Crystal & Symmetry & System & Method & Remark & Result \\
\hline
Ga5Al3N6P2 & Cm & - & r²SCAN & - & lattice constant a 12.47 Å; lattice constant b 3.331 Å; lattice constant c 11.50 Å \\
hexagonal Ga2Ag3Sr & P6/mmm & Sn-for-Ga substitution, 1 in 12 & HISS & - & density of states within about 0.4 eV of the Fermi level 0.374 states/eV per atom \\
IrN2 & P21/c & (010) surface, 7.3 Å film & rMS-RPBEl & doubtful: it includes the strain energy of another functional's geometry & surface energy 2.28 J/m2 \\
rhombohedral Ti8C5 & R-3m & Br-for-C substitution (site 2 of 3), 1 in 10 & r²SCAN & - & density of states within about 0.4 eV of the Fermi level 0.465 states/eV per atom \\
tetragonal Ir4Mn (110) surface & I4/m & 8.5 Å film & HISS & not the ground state & net magnetic moment 0.98 μB/atom \\
rocksaline MoMgN2 & - & Sc-for-Mg substitution, 12.5% Sc & HSE06 & doubtful: a hybrid seldom loses a moment, so this one has probably kept a false state from its start & calculated widest gap near the Fermi level 0.973 eV; calculated gap between filled and empty levels 0.000 eV; net spin moment of the cell 0.110 μB; largest spin moment on one atom 0.011 μB \\
monoclinic VTa2O6 & C2/m & - & r²SCAN & - & largest spin moment on one atom 2.376 μB \\
ZnYPS & - & Se-for-S substitution in a sheet, 1 in 8 & LDA & - & electron affinity 5.42 eV \\
tetragonal WSnCdO6 (100) surface & P42nm & 9.7 Å film & HISS & doubtful: it includes the strain energy of another functional's geometry & surface energy 0.92 J/m2 \\
orthorhombic CaAs2 (010) surface & Pnma & 5.7 Å film & LDA & doubtful: it includes the strain energy of another functional's geometry & surface energy 0.99 J/m2 \\
monoclinic Ga5Ru2Sr & C2/m & - & HSE06 & - & calculated band gap 0.00 eV \\
triclinic In4Pd5Pt4 & P-1 & neutral Pt vacancy (site 1 of 2), 26-atom cell, from the pure elements & PET-OMAD-S (machine-learned potential) & - & formation energy 0.90 eV \\